Simulation summary

With PBE0, we obtain for orthorhombic perovskite SrZrO3 (Pnma) ((100) in-plane biaxial strain of +1%) a calculated band gap of 5.99 eV.
Calculations on zinc-blende CoN ((110) in-plane biaxial strain of +2%) with v2-sregTM yield a density of states within about 0.2 eV of the Fermi level of 0.749 states/eV per atom and a mean Fermi velocity of 4.714 10⁵ m/s.
Calculations on ordered Hf0.75Zr0.25S2 (R-3m) (+3.6% axial strain along [1-100] at fixed cross-section) with optB88-vdW yield a hole mass (harmonic mean over directions) of 0.869 m_e.
With GGA-PBEsol, we obtain for CsNa2As (Fm-3m) a volume of 28.1 Å³ per atom.
Calculations on CrIr7 (Fm-3m) ((111) in-plane biaxial strain of +3%) with GGA-PBEsol (remark: doubtful) yield a magnetocrystalline anisotropy (positive for an easy axis) of 0.016 meV/atom.
Calculations on Au2CuAlTe4 (Aem2) (at 1 GPa) with LAK yield a density of states within about 0.4 eV of the Fermi level of 0.504 states/eV per atom.
With LDA, we obtain for Li2WS4 (I-42m) (remark: doubtful: it relaxed to a cell whose proportions differ from the given one's by over 8%) a bulk modulus of 20 GPa.
With MACE-MPA-0 (machine-learned potential), we obtain for LaPt2Zn2 (I4/mmm) a shear modulus (Hill average) of 21.29 GPa, a Young's modulus (Hill average) of 59.33 GPa, an elastic constant C11 of 114.6 GPa, an elastic constant C12 of 67.19 GPa, an elastic constant C13 of 86.50 GPa and an elastic constant C33 of 140.9 GPa.
Calculations on inverse Heusler Mn2CoSi (F-43m) with GGA-PBEsol yield an energy of formation of -0.40 eV per atom.
With r²SCAN, we obtain for Zr6PtAl2 (P-62m) a density of states within about 0.2 eV of the Fermi level of 0.997 states/eV per atom.
With OFR2, we obtain for ZrRhPdAg (Pmmm) an energy of formation of -0.57 eV per atom.
Calculations on CuGa4AlTe8 (P-42m) (-3% uniaxial strain along [001]) with GGA-PBEsol yield a volume of 29.1 Å³ per atom.